Computed values

Experimentally, Ga (Cmce) has a mean surface energy of 0.767 J/m² (283 to 293 K). According to r2SCAN+D3(BJ), a (010)-oriented α-gallium surface (3.9 Å thin film) (remark: doubtful: it includes the strain energy of another functional's geometry) has a surface energy of 0.85 J/m2.

At the r2SCAN level, a (110) film of InP (about 8 Å thick, with Sb for the outermost P) shows a calculated band gap of 0.91 eV.